Computed values

[r2SCAN] BN (F-43m), interstitial Cu (remark: the spin is unsure; a lower state may be missing): unpaired-electron count n_unp at a net charge of +2 = 1, unpaired-electron count n_unp at a net charge of +1 = 0.0, unpaired-electron count n_unp at a net charge of -1 = 0.0, Cu site-projected magnetic moment inside the PAW augmentation sphere, defect charge +2 = 0.47 Bohr magnetons
[r2SCAN] Pb2ZrTiO6 (R3m), H on O's site, on the 9b site with 1 Ti + 1 Zr neighbours at a mean 2.05 Å: unpaired-electron count n_unp at a net charge of +1 = 0.0, unpaired-electron count n_unp at a net charge of 0 = 1, unpaired-electron count n_unp at a net charge of -1 = 0.0
[r2SCAN] wurtzite ZnO (P6_3mc, no. 186), substitutional gold impurity at the zinc site (AuZn) (remark: the spin is unsure): unpaired-electron count n_unp at a net charge of +1 = 0.0, unpaired-electron count n_unp at a net charge of 0 = 1, unpaired-electron count n_unp at a net charge of -1 = 0.0, Au site-projected magnetic moment inside the PAW augmentation sphere, defect charge 0 = 0.32 Bohr magnetons
[r2SCAN+rVV10] zinc-blende GaSb (F-43m), W on Ga's site (remark: the spin is unsure): unpaired-electron count n_unp at a net charge of +1 = 2, W site-projected magnetic moment inside the PAW augmentation sphere, defect charge +1 = 1.72 Bohr magnetons
[r2SCAN] InAl7N8 (Cm), C on Al's site, an ordered alloy, on the 4b site with 4 N neighbours at a mean 1.89 Å: unpaired-electron count n_unp at a net charge of +1 = 0.0, unpaired-electron count n_unp at a net charge of 0 = 1, unpaired-electron count n_unp at a net charge of -1 = 0.0, C site-projected magnetic moment inside the PAW augmentation sphere, defect charge 0 = 0.43 Bohr magnetons
[r2SCAN] A-La2O3, interstitial nitrogen (N_i) (remark: the spin is unsure; a lower state may be missing): unpaired-electron count n_unp at a net charge of +3 = 0.0, unpaired-electron count n_unp at a net charge of +2 = 1, unpaired-electron count n_unp at a net charge of +1 = 2, unpaired-electron count n_unp at a net charge of 0 = 1, unpaired-electron count n_unp at a net charge of -1 = 0.0, N site-projected magnetic moment inside the PAW augmentation sphere, defect charge +2 = 0.41 Bohr magnetons
[r2SCAN] YAG (Y3Al5O12) (Ia-3d), La on Al's site, on the 16a site with 6 O neighbours at a mean 1.92 Å: unpaired-electron count n_unp at a net charge of +1 = 1, unpaired-electron count n_unp at a net charge of 0 = 0.0
[r2SCAN] zinc-blende AlAs (F-43m, no. 216), substitutional cadmium impurity at the aluminum site (CdAl): unpaired-electron count n_unp at a net charge of 0 = 1, unpaired-electron count n_unp at a net charge of -1 = 0.0
[r2SCAN] ordered Ga0.125Al0.875N (Cm, no. 8), interstitial tungsten (W_i), alloy with an ordered atomic arrangement (remark: the spin is unsure; a lower state may be missing): unpaired-electron count n_unp at a net charge of +5 = 1, unpaired-electron count n_unp at a net charge of +4 = 2, unpaired-electron count n_unp at a net charge of +1 = 1, unpaired-electron count n_unp at a net charge of 0 = 0.0, unpaired-electron count n_unp at a net charge of -1 = 1, unpaired-electron count n_unp at a net charge of -2 = 0.0
[r2SCAN] sinoite (Si2ON2), substitutional lanthanum impurity at the silicon site (LaSi) (remark: the spin is unsure): unpaired-electron count n_unp at a net charge of 0 = 1, unpaired-electron count n_unp at a net charge of -1 = 0.0, unpaired-electron count n_unp at a net charge of -2 = 1, unpaired-electron count n_unp at a net charge of -3 = 0.0, La site-projected magnetic moment inside the PAW augmentation sphere, defect charge 0 = 0.00 Bohr magnetons, La site-projected magnetic moment inside the PAW augmentation sphere, defect charge -2 = 0.17 Bohr magnetons
[r2SCAN] alpha-AlF3, substitutional tin impurity at the aluminum site (SnAl): unpaired-electron count n_unp at a net charge of +1 = 0.0, unpaired-electron count n_unp at a net charge of 0 = 1, unpaired-electron count n_unp at a net charge of -1 = 0.0, Sn site-projected magnetic moment inside the PAW augmentation sphere, defect charge 0 = 0.48 Bohr magnetons
[r2SCAN] ferroelectric LiNbO3, substitutional silicon impurity at the oxygen site (SiO): unpaired-electron count n_unp at a net charge of +6 = 0.0, unpaired-electron count n_unp at a net charge of +4 = 0.0, unpaired-electron count n_unp at a net charge of +2 = 0.0, unpaired-electron count n_unp at a net charge of +1 = 1, unpaired-electron count n_unp at a net charge of 0 = 0.0
[r2SCAN] rhombohedral LaAlO3 (R-3c, no. 167), interstitial titanium (Ti_i) (remark: the spin is unsure; a lower state may be missing; the guest may have taken a host atom's site): unpaired-electron count n_unp at a net charge of +4 = 0.0
[r2SCAN+rVV10] ZnTe (F-43m), Cu on Zn's site: unpaired-electron count n_unp at a net charge of 0 = 1, unpaired-electron count n_unp at a net charge of -1 = 0.0, Cu site-projected magnetic moment inside the PAW augmentation sphere, defect charge 0 = 0.14 Bohr magnetons
[r2SCAN+rVV10] As2Se3 (C2/m), W on As's site, on the 4i site with 6 Se neighbours at a mean 2.68 Å (remark: the spin is unsure): unpaired-electron count n_unp at a net charge of +3 = 0.0, unpaired-electron count n_unp at a net charge of +1 = 2, unpaired-electron count n_unp at a net charge of 0 = 1, unpaired-electron count n_unp at a net charge of -4 = 1, W site-projected magnetic moment inside the PAW augmentation sphere, defect charge +1 = 1.51 Bohr magnetons, W site-projected magnetic moment inside the PAW augmentation sphere, defect charge 0 = 0.92 Bohr magnetons
[r2SCAN+rVV10] 2H-MoTe2 (P63/mmc), Si on Te's site: unpaired-electron count n_unp at a net charge of 0 = 0.0
[r2SCAN] c-Si, potassium at a substitutional site (KSi) (remark: the spin is unsure): unpaired-electron count n_unp at a net charge of 0 = 1, unpaired-electron count n_unp at a net charge of -1 = 0.0, K site-projected magnetic moment inside the PAW augmentation sphere, defect charge 0 = 0.02 Bohr magnetons
[r2SCAN] rutile SnO2, interstitial tungsten (W_i) (remark: the spin is unsure; a lower state may be missing; the guest may have taken a host atom's site): unpaired-electron count n_unp at a net charge of +6 = 0.0
[r2SCAN] bixbyite Dy2O3, interstitial molybdenum (Mo_i) (remark: the spin is unsure; a lower state may be missing; 4f moments left out): unpaired-electron count n_unp at a net charge of 0 = 0.0, Mo site-projected magnetic moment inside the PAW augmentation sphere, defect charge +5 = 0.79 Bohr magnetons, Mo site-projected magnetic moment inside the PAW augmentation sphere, defect charge +4 = 1.48 Bohr magnetons, Mo site-projected magnetic moment inside the PAW augmentation sphere, defect charge +3 = 2.28 Bohr magnetons, Mo site-projected magnetic moment inside the PAW augmentation sphere, defect charge +2 = 1.55 Bohr magnetons, Mo site-projected magnetic moment inside the PAW augmentation sphere, defect charge +1 = 0.75 Bohr magnetons
[r2SCAN] ordered Ge0.25Si0.75 (P-4m2, no. 115), substitutional indium impurity at the germanium site (InGe), alloy with an ordered atomic arrangement: unpaired-electron count n_unp at a net charge of 0 = 1, unpaired-electron count n_unp at a net charge of -1 = 0.0, In site-projected magnetic moment inside the PAW augmentation sphere, defect charge 0 = 0.06 Bohr magnetons
[r2SCAN] ZrO2 (Pca21), C on Zr's site: unpaired-electron count n_unp at a net charge of +4 = 0.0, unpaired-electron count n_unp at a net charge of +3 = 1, unpaired-electron count n_unp at a net charge of +1 = 1, unpaired-electron count n_unp at a net charge of 0 = 0.0, unpaired-electron count n_unp at a net charge of -2 = 0.0, C site-projected magnetic moment inside the PAW augmentation sphere, defect charge +3 = 0.00 Bohr magnetons
[r2SCAN] ceria (CeO2), substitutional nitrogen impurity at the oxygen site (NO): unpaired-electron count n_unp at a net charge of +5 = 0.0, unpaired-electron count n_unp at a net charge of +4 = 1, unpaired-electron count n_unp at a net charge of +2 = 1, unpaired-electron count n_unp at a net charge of +1 = 0.0, unpaired-electron count n_unp at a net charge of -1 = 0.0
[r2SCAN] HfZrO4 (P-1), interstitial N, an ordered alloy (remark: the spin is unsure; a lower state may be missing): unpaired-electron count n_unp at a net charge of +3 = 0.0, unpaired-electron count n_unp at a net charge of +2 = 1, unpaired-electron count n_unp at a net charge of +1 = 0.0, unpaired-electron count n_unp at a net charge of -1 = 0.0, N site-projected magnetic moment inside the PAW augmentation sphere, defect charge +2 = 0.52 Bohr magnetons
[r2SCAN] cubic Sc2O3 (Ia-3, no. 206), interstitial aluminum (Al_i) (remark: the spin is unsure; a lower state may be missing): unpaired-electron count n_unp at a net charge of +3 = 0.0, unpaired-electron count n_unp at a net charge of +1 = 0.0, unpaired-electron count n_unp at a net charge of 0 = 1, Al site-projected magnetic moment inside the PAW augmentation sphere, defect charge 0 = 0.00 Bohr magnetons